Simulation summary

PbSe(110) (Fm-3m) with an InNbO4(110) (P2/c) overlayer was studied in r2SCAN+rVV10, where its work of interfacial separation equals 0.655 J/m², its shortest distance across the interface equals 2.32 angstrom and its interfacial dipole energy equals 0.104 eV.
a vertical SnS/GeBi2Te4 heterostructure of monolayers was studied in HSE06 with r2SCAN's spin-orbit shift, where its calculated Eg(SnS) equals 2.13 eV.
Within r2SCAN+rVV10 with HSE06 band edges, a Ba3SnO(100) (Pm-3m) contact to ZrO2(100) (P4_2/nmc) (remark: this method failed a lab check: a barrier's change between two metals on one substrate) is found to have an Ec − EF at the interface of 1.27 eV and an EF − Ev at the interface of 4.42 eV.
F-43m InAs(110) on Pm-3m Ca3SnO(110) was studied in r2SCAN+rVV10, where its work of interfacial separation equals 1.05 J/m², its shortest distance across the interface equals 2.69 angstrom and its interfacial dipole energy equals 2.25 eV.